First-principles data

At the GW (G₀W₀@PBE) level, cubic TiCaO3 (No. 221) shows a calculated lowest direct band-gap energy E_dir of 3.849 eV. In the lab, TiCaO3 (orthorhombic perovskite, Pnma) shows a smallest direct gap of 3.5 eV (Gamma-Gamma, approximate).
According to PET-MAD-S 1.6 (machine-learned potential), zirconium titanium nitride (ZrTiN2) (No. 187) (+0.75% biaxial strain in the (0001) plane) has a strain energy of 2.231 meV atom⁻¹ and a direction-averaged in-plane stress σip (positive for tension) of 4.268 GPa.